Calculated properties

Aurivillius-phase strontium bismuth niobate (space group Cmc21, orthorhombic) | HSEsol | clamped-ion dielectric permittivity ε(∞) 5.14 | lowest optical phonon frequency ω_opt(Γ) 41 1/cm | top of the phonon spectrum at Γ with the LO–TO correction applied 922 1/cm